{"formula": "a 5-layer stack of H-MoTe2 in AbA BcB AbA CaC AbA stacking", "case": "sites lettered from the bottom, anions in capitals", "xc": "r²SCAN+rVV10", "remark": "not checked against measurements", "conduction band minimum relative to the vacuum above (at 0.60 of the way from Γ to K) [eV]": -3.991, "share of the conduction band minimum on layer 1 from the bottom [%]": 4, "share of the conduction band minimum on layer 2 from the bottom [%]": 11, "share of the conduction band minimum on layer 3 from the bottom [%]": 30, "share of the conduction band minimum on layer 4 from the bottom [%]": 42, "share of the conduction band minimum on layer 5 from the bottom [%]": 14}